DFT results

r2SCAN+rVV10 gives the reaction Ca-O + H2 → Ca-H + H-O of one molecule with one Ca-O bond in CaMgSi2O6 (amorphous) (at one 2.33 Å bond picked as typical, with the attacked Ca bonded to 8 O, and the leaving O to 1 Si, 1 Mg and 2 Ca at angles of 84°, 91° and 140° to the bond, at the transition state) (remark: a learned potential made the glass; other bonds change too) a r(Ca_attacked–O_leaving) of 3.24 angstrom, a distance between the attacked Ca and the attacking H of the molecule of 2.11 angstrom, a distance between the attacking H of the molecule and the transferred H of 1.00 angstrom and a distance between the leaving O and the transferred H of 1.15 angstrom.